Computed values

PBEsol on HSE06 geometries run on Si, interstitial Os, charge: +1 e, spin state: S = 1/2, approximate point group: -42m (D2d) (remark: sensitive to the k-mesh) finished: net spin on all the Os atoms = 0.28 electrons, net spin on all the Si atoms = 0.73 electrons